Calculated properties

| compound | space group | system | theory | remark | result |
|---|---|---|---|---|---|
| Zr3RhN | - | thin film exposing the (110) face, slab thickness of about 9 Å, indexed in the ordered cell, Zr atoms nearest the surface replaced with Hf | HSE06 hybrid DFT | - | calculated bandgap energy 0.00 eV |
| Ga2SbBi | No. 115 | neutral Sb-on-Bi antisite defect, 32-atom supercell, referenced to the pure elements | DFT-LDA | doubtful: it includes the strain energy of another functional's geometry | formation enthalpy -0.24 eV |
| ordered Sn4As3Se0.5S0.5 | No. 71 | - | SevenNet-0 (machine-learned potential) | - | Hill shear modulus 27.26 GPa; Hill-averaged Young's modulus 68.67 GPa; highest zone-center phonon frequency of the computed cell 138.4 cm-1; enthalpy of mixing ΔH_mix from the Cmmm end members Sn4As3S and Sn4As3Se 0.787 meV atom⁻¹; Poisson's ratio (Voigt–Reuss–Hill average) 0.259; longitudinal wave velocity of the polycrystalline aggregate 3.648 km s⁻¹ |
| Sn3S3Se2Te | No. 8 | isolated sheet, 1 ML | DFT-LDA | doubtful | electron affinity (EA) 5.77 eV |
| ScSbSe (110) | No. 129 | 13.4 Å slab | DFT-LDA | - | vacuum work function 4.03 eV |
| In5SnSb3Te | No. 1 | - | PBEsol+D3 | doubtful: it includes the strain energy of another functional's geometry | ΔHf -0.09 eV/atom |
| LaAlPbGe | P3m1 | - | DFT (PBEsol) | - | volume per atom 26.0 A^3/atom |
| SrTcO3 (100) | No. 12 | 18.2 Å slab | DFT-LDA | - | electron affinity (EA) 3.23 eV |
| Sc4SnSbTe2 | No. 10 | Te-site Br (site 1 of 2), 25% Br substitution | r2SCAN meta-GGA | - | density of states within about 0.4 eV of the Fermi energy 0.458 states/eV per atom |
| 211 MAX phase Ti2AlC | - | Ti-site Au, 1 in every 16 substituted | r²SCAN+rVV10 | - | substitution energy 3.48 eV |
| hexagonal ditungsten trinitride | - | isolated sheet, 1 ML | optB88-vdW | doubtful: it includes the strain energy of another functional's geometry | ΔHf -0.21 eV/atom |
| YAu4Zn3 | R-3m | (10-10) surface, 5.1 Å film | HSE06 hybrid DFT | doubtful: it includes the strain energy of another functional's geometry | γ_surf 0.89 J/m^2 |
| ZnO | P3m1 | Cd substituting for Zn (site 4 of 5), 1 in 15 | DFT-LDA | doubtful: it includes the strain energy of another functional's geometry | substitution energy 1.25 eV |
| boron carbide (B13C2) | - | B-site N (next to 5 B and 1 C), 1 in every 52 substituted | HSE06 hybrid DFT | - | substitution energy -0.34 eV |
| IrRh | R-3m | Cu substituting for Ir, 1 in 16 | DFT-LDA | doubtful: it includes the strain energy of another functional's geometry | substitution energy 0.25 eV |
| Mg3Y3PdCuAl | No. 143 | neutral Y-site vacancy, 27-atom supercell, referenced to the pure elements | DFT (PBEsol) | - | formation enthalpy 2.71 eV |
| MnPd10 (100) | No. 12 | 13.4 Å slab | HSE06 hybrid DFT | - | vacuum work function 4.76 eV |
| CaCoPdGe2 | No. 119 | neutral Pd-site vacancy, 25 atoms per supercell | DFT (PBEsol) | - | density of states within about 0.4 eV of the Fermi energy 0.609 states/eV per atom; net spin magnetic moment per cell 0.000 μ_B; highest spin magnetic moment among all atomic sites 0.000 μ_B |
| Pd3AuSb8 | R-3 | In substituting for Sb (next to 1 Au, 2 Pd and 1 Sb), 1 in 16 | DFT (PBEsol) | - | density of states within about 0.4 eV of the Fermi energy 0.371 states/eV per atom |
| Hf2TiVN4 | R-3m | (11-20) surface, 7.7 Å film | HSE06 hybrid DFT | doubtful | vacuum work function 3.06 eV |
| Ni4CuAl5 (110) | No. 123 | 8.2 Å slab | r2SCAN meta-GGA | - | vacuum work function 4.79 eV |
| InAlSe3 | - | neutral Se-site vacancy (next to 1 Al) in a sheet, 45 atoms per supercell | DFT-LDA | doubtful | electron affinity (EA) 4.91 eV |
| HfCr6P4 | No. 187 | P-site As (6-fold site), 1 in every 12 substituted | PBEsol+DMFT | - | largest persistent d-electron local moment in the paramagnet 1.364 μ_B; largest unscreened (instantaneous) d-shell local moment 2.375 μ_B |
| Sr2PdAg3Sb4 | P-4m2 | - | DFT (PBEsol) | - | density of states within about 0.4 eV of the Fermi energy 0.349 states/eV per atom |
| Y2OI2 | C2/m | - | rev-vdW-DF2 | - | ΔHf -2.24 eV/atom |
| P2WO8 | P-1 | H substituting for O (site 4 of 6), 1 in 32 | r2SCAN meta-GGA | doubtful: it includes the strain energy of another functional's geometry | substitution energy 5.25 eV |
| FeCo6NiPd | Cm | - | optB88-vdW | - | net magnetic moment μ 1.49 μB/atom |
| Cs2RuF2I4 | No. 139 | - | DFT (PBEsol) | - | volume per atom 37.9 A^3/atom |
| Ti6AuAs2 | No. 157 | neutral Ti-site vacancy (6-fold site), 27 atoms per supercell | HSE06 hybrid DFT | - | density of states within about 0.4 eV of the Fermi energy 0.580 states/eV per atom |
| TiSn3S6Te2 | No. 156 | neutral S-site vacancy (site 5 of 6), 36-atom supercell, referenced to the pure elements | r2SCAN meta-GGA | doubtful: it includes the strain energy of another functional's geometry | formation enthalpy 1.66 eV |
| Co5Ag3 | Imm2 | - | DFT (PBEsol) | - | ΔHf 0.41 eV/atom |
| W3MoGe2Si6 | Pm | neutral Si vacancy (next to 1 Mo, 5 Si and 4 W), 24-atom cell | r2SCAN meta-GGA | - | average outward breathing displacement of the defect's nearest neighbours -0.023 angstrom; maximum host-atom displacement Δr_max 0.137 angstrom |